Within DFT (PBEsol), Sc₂Ge₂Se₂S₃ in P3m1 (under biaxial strain of +1% in the (0001) plane, other dimensions fixed) (remark: doubtful: it includes the strain energy of another functional's geometry) is found to have a strain energy per atom of 10.97 meV atom⁻¹.
CoRuNi2Ge4 in Pm was studied in DFT (PBEsol), where its V/N equals 13 Å3/atom.